Calculations on orthorhombic SbPO₄ (space group Cmcm) with HSE06+BSE yield a binding energy Eb of the lowest-energy direct exciton of 0.620 eV, a lowest dipole-allowed exciton energy of 4.498 eV and a real part of the complex refractive index at 589 nm with excitonic effects of 2.089. Calculations on monoclinic ScSeO₃Cl (space group P2₁/m) with HSE06+BSE yield a binding energy Eb of the lowest-energy direct exciton of 1.189 eV, a lowest dipole-allowed exciton energy of 4.599 eV and a real part of the complex refractive index at 589 nm with excitonic effects of 2.043.